{"formula": "perovskite (BaTiO₃)_8 cell with 1 O missing and Ba occupying 1 of the Ti positions", "case": "lowest-energy configuration found, zero stress, space group Cm, pseudocubic axes with a ≤ b ≤ c", "xc": "DFT (LDA)", "remark": "not checked against measurements; an anion lies between two sites, so this means little; the cell is polar, so this may be a frozen ferroelectric's response; its symmetry isn't settled; includes local shifts around the defects", "polarization estimated from nominal ionic charges [μC cm⁻²]": 33.4}
{"formula": "isolated slab with 3 metal-atom layers built from bulk ferroelectric Pca21 Hf₀.₅Zr₀.₅O₂ in the (111) orientation", "case": "polar axis c, Hf and Zr in alternate planes, in-plane lattice relaxed, with areas as cut, bare", "xc": "r²SCAN on r²SCAN+rVV10 geometries", "remark": "not checked against measurements; includes the effect of the field from its faces' net charge", "surface excess energy per unit area relative to the parent crystal, averaged over both sides [J m-2]": 1.298, "relative energy with the bulk monoclinic (P21/c) phase set to zero [meV per cation]": 667.3}
{"formula": "polar orthorhombic (Pca21) Hf₀.₅Zr₀.₅O₂ with Sn on 6.25% of the cation sites", "case": "unstressed, disorder represented by a single Hf₁₅Zr₁₅Sn₂O₆₄ quasirandom cell", "xc": "DFT-r2SCAN", "remark": "not checked against measurements", "isotropic aggregate bulk modulus, (K_V + K_R)/2 [GPa]": 189, "VRH shear modulus [GPa]": 107}
{"formula": "clean (112̄0) face of InN", "case": "reaction Si (adatom) + In (top layer) → Si (top layer) + In (adatom) (an adatom's exchange into the top layer), surface cell area 1.40 nm²", "xc": "HSE06-D3(BJ)//r²SCAN+rVV10", "remark": "not checked against measurements", "Δ_rE [eV]": -2.50, "E_rxn to the product, at the best site located [eV]": -3.27}
{"formula": "H diffusion in bulk hcp Ru", "xc": "DFT-r2SCAN", "remark": "this method missed its lab check", "excess energy of H on a substitutional site over the most favorable H configuration there [eV]": 2.39, "energy of H in the interstitial position above its ground-state configuration there [eV]": 0.00}
{"formula": "amorphous multicomponent oxide with In, Ga and Zn cations in a mole ratio of 1:3:2", "case": "O atom (bonded to 2 Ga and 1 Zn at 1.84 to 2.00 Å), defect-free quenched configuration #4", "xc": "LAK on r²SCAN geometries", "remark": "such values missed their lab check; a learned potential made the glass", "¹⁷O QCC (C_Q) [MHz]": 5.46}
{"formula": "orthorhombic GeSe", "case": "As_Se", "xc": "DD-RSH-CAM", "nearest-neighbour As–Ge distance, charge state 0 [Å]": 2.50, "off-centre displacement of the As atom at charge 0 [Å]": 0.14, "nearest-neighbour As–Ge distance, charge state -1 [Å]": 2.50, "off-centre displacement of the As atom at charge -1 [Å]": 0.19}
{"formula": "clean TiN(100)", "case": "MoO2Cl2 adsorbed on a full inhibitor layer of 3-hexyne (bound by hexyne → C6H9* + ½ H2; 2.8 per nm²), less one molecule per cell,, 1.78 nm² surface unit cell", "xc": "r²SCAN+rVV10", "remark": "not checked against measurements; its electronic state is in doubt", "ΔE_ads for the molecularly adsorbed state (negative = stable) [eV]": -4.27}